Simulation summary

- ordered Ba₀.₆Sr₀.₂Ca₀.₂O (space group Cm, No. 8): DFT-PBEsol ε_∞ (isotropic average) 4.192, directionally averaged long-wavelength refractive index 2.047
- AlMoNbTi (space group P4mm, No. 99): DFT-r2SCAN lattice parameter along the a axis 3.268 Å, unit-cell parameter c 6.144 Å, ρ_calc 6.672 g/cm^3, nearest-neighbor distance averaged over all atoms 2.749 Å, shortest Al–X distance (X in the first shell) 2.803 Å, maximum distance from Al to its first-shell neighbors 3.268 Å; vs experiment: AlMoNbTi (bcc, Im-3m): density = 6.5 g/cm³
- GeKP (space group P3m1, No. 156): PET-MAD-S 1.6+D3(BJ) (machine-learned potential) G_H 28.82 GPa, Young's modulus (Voigt–Reuss–Hill average) 70.39 GPa, elastic stiffness constant C11 88.36 GPa, elastic stiffness constant C12 19.35 GPa, elastic stiffness constant C13 23.76 GPa, elastic stiffness constant C33 69.81 GPa
- AgCuGa₂S₃Te (space group Cm, No. 8): DFT-PBEsol E_f -0.44 eV/atom
- Zr3Ti3Sn2P (space group P-62m): vdW-DF-cx theoretical VBM–CBM gap 0.00 eV
- Sr2RuGaO6 (space group Fm-3m): SevenNet-0 (machine-learned potential) (remark: not the ground state) cell volume per atom 12.4 Å³/atom
- alpha-AgGaO2 (space group R-3m), +4.5% shear strain between [11-20] and [0001]: DFT-PBEsol lowest optical phonon frequency at Γ (imaginary shown as negative) 82.49 cm⁻¹
- AsCaCu₂Si (space group I4mm, No. 107): DFT-HSE06 electronic DOS in a window of about ±0.2 eV centered on the Fermi energy 0.164 states/eV per atom
- ordered In₀.₄Ga₀.₆P₀.₆As₀.₄ (space group R3m, No. 160), +1.5% (11-20) biaxial strain: DFT-PBEsol total energy per atom referenced to zero strain 4.614 meV/atom, average in-plane normal stress (+ tensile, − compressive) 2.089 GPa
- ordered Mg₀.₂₅Cd₀.₇₅S₀.₅Se₀.₅ (space group Fmm2, No. 42): rMGGAC directional harmonic mean hole mass ⟨1/m_h*⟩⁻¹ 0.517 m_e
- Ag₂Au₂SbSn (space group P4mm, No. 99): WC electronic DOS in a window of about ±0.4 eV centered on the Fermi energy 0.322 states/eV per atom
- Al₂As₇B₃Ga₂ (space group I-4m2, No. 119): DFT-HSE06 theoretical smallest valence-to-conduction band gap at the same k-point 1.349 eV
- AlPbTe3 (space group P-31m): DFT (LDA) cell volume per atom 30.2 Å³/atom
- Ge2SeS2 (space group Cc): DFT-PBEsol (remark: doubtful: a reported test of magnetic order or of stability may not show what is said of it) cell volume per atom 29.4 Å³/atom
- B₂Se₄Sr (space group Cccm, No. 66): DFT (LDA) (remark: doubtful: it includes the strain energy of another functional's geometry) E_f -0.68 eV/atom
- Ag₂Cu₃Sr (space group Imm2, No. 44): DFT-PBEsol E_f 0.05 eV/atom
- In₄YZr (space group F-43m, No. 216): PET-MAD-S 1.6 (machine-learned potential) E_f -0.30 eV/atom
- F₆In₂MnZn (space group Fm-3m, No. 225): OFR2 (remark: doubtful: it includes the strain energy of another functional's geometry) E_f -2.04 eV/atom
- Fe₂IrPb₄RuSr₂ (space group C222, No. 21): DFT-PBEsol (remark: without LO-TO splitting) highest optical phonon frequency at Γ 194 cm⁻¹
- AgGa₂Ta (space group P4/mmm, No. 123): DFT-PBEsol K_0 149 GPa
- γ-cesium lead iodide, -1.6% axial strain in the [100] direction: DFT-HSE06 (remark: without LO-TO splitting) highest optical phonon frequency at Γ 115 cm⁻¹
- Mo₂PdV₃ (space group P4/mmm, No. 123): DFT-PBEsol K_0 226 GPa
- AsMo₃P₂ (space group P-6m2, No. 187): mBEEF cell volume per atom 14.6 Å³/atom
- GaN₃Sc₂ (space group P-3m1, No. 164): DFT-r2SCAN cell volume per atom 10.8 Å³/atom
- Ca₂MgN₂ (space group C2/m, No. 12), +1% biaxial strain parallel to (001), zero out-of-plane strain: MACE-MPA-0 (machine-learned potential) total energy per atom referenced to zero strain 1.607 meV/atom, average in-plane normal stress (+ tensile, − compressive) 1.445 GPa
- BrInO₄Sb₂ (space group P4/mmm, No. 123): HSE06+BSE median energy of optical excitations 5.491 eV
- MoZr₇ (space group P4/mmm, No. 123), lattice fixed to that of Ta₇Mo: MS-B86bl theoretical VBM–CBM gap 0.00 eV
- In2TeSSe (space group Cc): WC effective mass of electrons 0.21 m_e
- AsRhZr (space group F-43m, No. 216): DFT-PBEsol E_f -1.04 eV/atom
- Ca6SnO8 (space group Fm-3m): DFT-r2SCAN E_f -3.01 eV/atom
- ordered Zn₀.₇₅Mg₀.₂₅ (space group P6₃/mmc, No. 194): PET-OMat-S (machine-learned potential) E_f -0.07 eV/atom
- SnPbGeTe3 (space group Cc): DFT (LDA) (remark: doubtful: it includes the strain energy of another functional's geometry) E_f -0.22 eV/atom